DFT results

Ca-Mg-Ir compound CaMgIr (Pnma) by r²SCAN => atomic volume 20.7 Å³ per atom